Calculated properties

DFT (PBEsol) predicts that Ta2Mo8AlNi (P-1) has a density of electronic states g(E) within roughly 0.4 eV on either side of the Fermi level of 0.894 states/eV per atom, a Hill shear modulus of 93.50 GPa, an E_VRH of 247.8 GPa, a VRH Poisson's ratio of 0.325, a polycrystalline P-wave velocity of 5.728 km/s and a transverse acoustic velocity v_T in polycrystalline form of 2.915 km/s. HSE06 hybrid DFT predicts that Hf3SnSe7Te (P3m1) ((0001) biaxial strain, ε = +1.6%) (remark: doubtful: the average over energy may be far from the value at the Fermi level itself, and can even change the other way) has a density of electronic states g(E) within roughly 0.4 eV on either side of the Fermi level of 0.074 states/eV per atom. DFT (PBEsol) gives BiCo2F9 (P321) a density of electronic states g(E) within roughly 0.4 eV on either side of the Fermi level of 0.659 states/eV per atom, an electron spin polarization in an energy window around E_F of -57.94 % and a maximum spin magnetic moment on a single atom of 3.000 Bohr magnetons. DFT (PBEsol) predicts that Nb4SiC3 MAX phase (in the Nb4GaC3 lattice) has a density of electronic states g(E) within roughly 0.4 eV on either side of the Fermi level of 0.462 states/eV per atom. DFT (PBEsol) predicts that NpSi2 (neptunium disilicide) (C2/c) (+3.6% uniaxial strain parallel to [010]) has a density of electronic states g(E) within roughly 0.4 eV on either side of the Fermi level of 1.892 states/eV per atom, a maximum spin magnetic moment on a single atom of 3.369 Bohr magnetons and a uniaxial stress (+ tensile, − compressive) of 6.876 GPa. OFR2 gives PdInF6 (P2/c) a density of electronic states g(E) within roughly 0.4 eV on either side of the Fermi level of 0.368 states/eV per atom. DFT (PBEsol) gives TiVO4 (Pmn2_1) a density of electronic states g(E) within roughly 0.4 eV on either side of the Fermi level of 0.309 states/eV per atom, an electron spin polarization in an energy window around E_F of 90.65 %, a Hill shear modulus of 57.62 GPa, an E_VRH of 142.4 GPa, a maximum spin magnetic moment on a single atom of 0.836 Bohr magnetons and a VRH Poisson's ratio of 0.235. v2-sregTM gives Ba2Mg4Au2ZnCd (P4mm) (remark: doubtful) a density of electronic states g(E) within roughly 0.4 eV on either side of the Fermi level of 0.590 states/eV per atom. DFT (PBEsol) predicts that MnPb4 (Fmmm) ((001) biaxial strain, ε = -1%) (remark: not the ground state; doubtful: the average over energy may be far from the value at the Fermi level itself, and can even change the other way) has a density of electronic states g(E) within roughly 0.4 eV on either side of the Fermi level of 0.646 states/eV per atom. r2SCAN meta-GGA gives Ba4ZrTaRu2O12 (R-3m) (-0.5% biaxial strain in the (0001) plane) a density of electronic states g(E) within roughly 0.4 eV on either side of the Fermi level of 0.226 states/eV per atom, an electron spin polarization in an energy window around E_F of -99.00 %, a maximum spin magnetic moment on a single atom of 0.948 Bohr magnetons, a strain energy per atom of 0.512 meV per atom and a mean in-plane normal stress in the tension-positive convention of -1.169 GPa. rev-vdW-DF2 gives Mo3VSe4Te4 (Pm) (-4.5% uniaxial strain parallel to [010]) a density of electronic states g(E) within roughly 0.4 eV on either side of the Fermi level of 0.409 states/eV per atom, a strain energy per atom of 17.32 meV per atom and a uniaxial stress (+ tensile, − compressive) of -5.528 GPa. r2SCAN meta-GGA gives Sr3Rh7Cu2 (R-3m) (under 5 GPa) a density of electronic states g(E) within roughly 0.4 eV on either side of the Fermi level of 1.016 states/eV per atom. MS-PBEl gives TaNb2Mn3 (P4/mmm) a density of electronic states g(E) within roughly 0.4 eV on either side of the Fermi level of 0.325 states/eV per atom. DFT (PBEsol) gives TaMn2B (Cmcm) a density of electronic states g(E) within roughly 0.4 eV on either side of the Fermi level of 0.794 states/eV per atom, a Hill shear modulus of 185.3 GPa, an E_VRH of 461.3 GPa, a highest zone-center phonon frequency of the computed cell of 660.7 1/cm, a VRH Poisson's ratio of 0.244 and a polycrystalline P-wave velocity of 6.852 km/s. HISS predicts that Mo6Pt7 (R-3m) has a density of electronic states g(E) within roughly 0.4 eV on either side of the Fermi level of 0.539 states/eV per atom. OFR2 predicts that CaGaPb (P63/mmc) has a density of electronic states g(E) within roughly 0.4 eV on either side of the Fermi level of 0.134 states/eV per atom.